We ran RPBE on Eu4Ag3InAs4 (P-6m2) (under 1.5 GPa) and found that its largest local spin magnetic moment μ_spin is 7.138 μ_B. When Mn2ZrTiO6 (R3) ([1-100] axis strained uniaxially by +1.5%) is calculated with PBEsol, the largest local spin magnetic moment μ_spin is 3.958 μ_B, the total energy per atom referenced to zero strain is 1.306 meV atom⁻¹ and the uniaxial stress (tension positive) is 2.529 GPa.